First-principles data

According to optB88-vdW//rev-vdW-DF2, the reaction H2* → 2 H* on Hf/N-terminated HfN(100) (remark: the same calculation in rev-vdW-DF2 missed its lab check; the program warned about an electronic state) has a forward activation barrier from the adsorbed reactant of 0.55 eV and a saddle-point energy with respect to the gaseous reactant of 0.39 eV. According to PBEsol (partly with r2SCAN force constants) + T-matrix and Boltzmann transport, an Al_{B} center in BN (F-43m) (neutral, defect concentration 1 × 10²⁰ cm⁻³) (remark: the same calculation in r2SCAN missed its lab check) has a LTC at 300 K with a 20 nm boundary MFP of 58.4 W/(m K), a LTC at 300 K with a 100 nm boundary MFP of 145 W/(m K) and a LTC at 300 K with a 1000 nm boundary MFP of 278 W/(m K). According to hybrid DFT (HSE06), a V_{Hf} center in zircon-type HfSiO4 (charge -1, spin 1/2, about C1 symmetry, nucleus: Si with 4 O at 1.58 to 1.66 Å, 3.24 Å from the atom with the most spin) (remark: this charge is never the stable one; the isotropic part lacks core polarization) has an A_iso(²⁹Si) of 0.82 MHz and an anisotropic HF interaction constant b for ²⁹Si (defined by A∥ = a + 2b) of -0.36 MHz. At the optB88-vdW//rev-vdW-DF2 level, NH3 adsorbed on Al/Sc-terminated Al3Sc(111) (remark: the same calculation in rev-vdW-DF2 missed its lab check on binding energies) shows a ΔG of adsorption at 200 °C and a pressure of 10 Pa, harmonic adsorbate model of 0.06 eV, a ΔG of adsorption at 300 °C and a pressure of 10 Pa, harmonic adsorbate model of 0.27 eV and a ΔG of adsorption at 400 °C and a pressure of 10 Pa, harmonic adsorbate model of 0.48 eV. According to r2SCAN+rVV10//rev-vdW-DF2, the bond scission of adsorbed CH3CHCHCH2 that gives CH2CHCHCH2* and H* on rhodium (111) (remark: the same calculation in rev-vdW-DF2 missed its lab check; the slab's lower magnetic state isn't used) has a forward activation barrier from the adsorbed reactant of 0.49 eV. According to harmonic transition-state theory on RPBE//rev-vdW-DF2, the reaction CHCHCCH* + O* → CHCCHC* + OH* on Ir(211) has a log10 of the forward rate constant in s⁻¹ at 200 °C, per site at unit coverages of 1.1, a log10 of the forward rate constant in s⁻¹ at 300 °C, per site at unit coverages of 3.3, a log10 of the forward rate constant in s⁻¹ at 400 °C, per site at unit coverages of 4.8 and a log10 of the site-normalized backward rate constant in s⁻¹ at unit coverages, 300 °C of 4.4. At the r2SCAN+rVV10 level, the reaction N-AlMe(OiPr)* + NH2 → N-AlMe(OCMe2)* + NH3 (hydrogen abstraction by a radical; following N-H* + AlMe2(OiPr) → N-AlMe(OiPr)* + CH4; the grafted Al is bonded to one N and one NH2 of the surface) on AlN(10-10) with every surface Al capped by one NH2 and every surface N by one H (0.93 nm² supercell) (remark: not checked against measurements) shows a reaction energy with reactants and products at infinite separation of -0.78 eV, a reaction energy from isolated reactants to adsorbed products (before desorption) of -1.07 eV and a desorption energy of the gas-phase product of 0.28 eV. At the RPBE level, C at the Σ5 (210)[001] symmetric tilt grain boundary in fcc Cu (one solute atom per 0.86 nm²) (remark: the same calculation in r2SCAN missed its lab check) shows a segregation energy at the most stable site, relative to an interstitial site in bulk Cu (negative = favorable segregation) of -0.53 eV. At the r2SCAN+rVV10//rev-vdW-DF2 level, the reaction Ti(N(CH3)2)4(g) + 4 SiHCl3(g) → TiSi2(s) + 2 SiCl4(g) + 4 CH3NCH2(g) + 2 H2(g) + 4 HCl(g) (remark: this method missed its lab check, putting depositions too far uphill) shows an electronic energy of reaction of 8.75 eV, a ΔG at 200 °C with each gas at 1 bar of 3.62 eV, a ΔG at 300 °C with each gas at 1 bar of 2.71 eV and a ΔG at 400 °C with each gas at 1 bar of 1.79 eV. At the hybrid DFT (HSE06) level, Y on Si's site in ZrSiO4 (I41/amd) (with the pure elements as reservoirs) (remark: a hybrid suits this metal reservoir poorly; not checked against measurements) shows a formation energy (E_F = E_g/2) of 2.76 eV, a thermodynamically stable charge state at E_F = E_VBM + E_g/2 of -1 e and a defect formation energy at the valence band maximum (q = -1) of 5.98 eV. At the ωB97M-V//ωB97X-D3(BJ) level, the unimolecular gas-phase decomposition of the rearranged SbOCl2 monocation to SbCl2⁺ + O (remark: not checked against measurements) shows a D(0 K) of 1.99 eV. At the r2SCAN-D4//PBE0-D3(BJ) level, the gas-phase reaction AlCl2(hfac) → AlCl2 + hfac (hfac: hexafluoroacetylacetonato) (remark: not checked against measurements) shows a bond strength as the dissociation enthalpy at T = 298 K of 562.2 kJ/mol.